Simulation summary

- BiRhI6 (C2), -0.75% uniaxial strain along [100]: SevenNet-l3i5+D3(BJ) (machine-learned potential) (remark: without LO-TO splitting) ω_max(Γ) 164 cm-1
- TiMo2RuN2 (Imm2): DFT-r2SCAN electron-phonon interaction constant lambda 0.618, mean free path of electrons at room temperature 2.561 nm
- CaPtGeSi2 (I4mm): DFT-r2SCAN phonon-limited basal-plane resistivity at room temperature 26.74 μΩ·cm, phonon contribution to the c-axis resistivity at room temperature 34.52 μΩ·cm, electron-phonon interaction constant lambda 0.534, mean free path of electrons at room temperature 6.986 nm
- PbSe2 (I4/mcm): DFT-HSE06 calculated smallest valence-to-conduction band gap at the same k-point 0.774 eV